Computed values

DFT (r2SCAN) gives the (100) surface of NbFeSn (space group F-43m) a work function of 3.65 eV.
DFT (r2SCAN) gives ScHfTi2N4 (space group P63/mmc, #194) a volume of 10.4 Å³ per atom.
DFT (r2SCAN) predicts that gamma′-vanadia has an electron self-trapping energy of 0.31 eV and a depth of the self-trapped electron's level of 0.83 eV.
DFT (r2SCAN) gives TmV17B36 (space group Cmmm, #65) a volume of 8.0 Å³ per atom.
DFT (r2SCAN) predicts that ordered Zn2Ge0.5Si0.5O4 (space group F-43m, #216) has a shear modulus of 77 GPa and a Young's modulus of 205 GPa.
DFT (r2SCAN) predicts that a Sc4Zr9S24(010) slab (space group C2/m, #12) has a surface energy of 0.73 J/m².
DFT (r2SCAN) gives a Nb14O17(010) slab (space group Cmmm, #65) a surface energy of 0.61 J/m².
r²SCAN+rVV10 gives a Li2MgSe2(101) slab (space group P42/nmc, #137) a surface energy of 0.51 J/m².
DFT (r2SCAN) predicts that LiWO3 (space group R3c, #161) has a magnetic moment of 0.00 μB per atom.
DFT (r2SCAN) predicts that Nb3Pd2Pt5Au2 (space group Cm, #8) has a formation energy of -0.54 eV per atom.
DFT (r2SCAN) gives Ni5Zn3B2 (space group P4/mbm, #127) a shear modulus of 37 GPa and a Young's modulus of 103 GPa.
r²SCAN+rVV10 gives CsPt2GaSe6 (space group P2/m, #10) a volume of 29.1 Å³ per atom.
r²SCAN+U predicts that Y2NiHfO6 (space group P21/c) has a largest atomic moment of 1.71 μB, a magnetisation of 0.00 T and a lead of parallel spins over the best other order of -3 meV per magnetic atom.
DFT (r2SCAN) predicts that Zr3Fe5Al (space group C2/m, #12) has a bulk modulus of 125 GPa.
DFT (r2SCAN) gives a Sc6Rh8Pb3(0001) slab (space group P-3m1, #164) (remark: on (0001), O next to Pb, H to Rh and Sc) an energy of H2O's fragments side by side in r2SCAN of 0.53 eV.
DFT (r2SCAN) predicts that Os2Ga5Si (space group Pnnm, #58) has a magnetic moment of 0.00 μB per atom.